Calculated properties

| compound | symmetry | case | theory | remark | result |
|---|---|---|---|---|---|
| Bi3SbTe6 | Cm | sheet, 1 layer | DFT (LDA) | - | ionization potential 5.26 eV |
| SiGeC2 | - | sheet | DFT-PBE | - | ionization potential 4.94 eV |
| 4H-GaSe | - | sheet, 1 layer | r²SCAN+D3(BJ) | - | CBM effective mass 0.17 m0 |
| B31 MnP | - | (001) face, 8.8 Å film | DFT (LDA) | - | WF 5.03 eV |
| ordered W0.2Mo0.8C | Amm2 | neutral W-on-Mo antisite defect (site 1 of 2), 30-atom cell | DFT-PBEsol | - | average outward displacement of the defect's nearest neighbors -0.003 Å; greatest distance moved by any host atom 0.004 Å |
| ordered In0.625Ga0.25Al0.125Sb | Amm2 | neutral In-on-Sb antisite defect (next to 2 Ga and 2 In), 32-atom cell, from the pure elements | PBEsol+D3(BJ) | doubtful: it includes the strain energy of another functional's geometry | formation energy E_f 1.35 eV |
| B4 Mo1 | Immm | (110) face, 5.1 Å film | DFT-PBEsol | - | γ_surf 2.32 J/m2 |
| Al3P2As | Imm2 | (010) surface, 17.6 Å film | DFT-PBEsol | - | mean distance to the closest neighbouring atom 2.368 Å; film thickness measured between the outermost atomic centers 16.05 Å; min. internuclear distance 2.329 Å |
| Na2Ta2S5O | I4/mmm | - | DFT-PBE | - | V/N 20.4 A^3/atom |
| B1 N1 | I-4m2 | Si-on-B substitution, under -2% of biaxial strain in the (001) plane, 6.25% Si | DFT-PBE | - | length of lattice vector a 2.511 Å; unit-cell parameter c 3.738 Å; average of the 4 shortest interatomic distances from the doping site 1.698 Å; lattice volume change on a per-atom basis 2.315 % |
| Ag1 Cu3 O2 | R-3m | - | DFT (LDA) | - | transverse elastic wave velocity in the polycrystal 1.354 km s⁻¹; Debye temperature from elastic constants 194.6 K |
| Cd3 Hg3 S3 Se2 Te1 | P31m | - | DFT (r2SCAN) | - | ΔEf -0.49 eV/atom |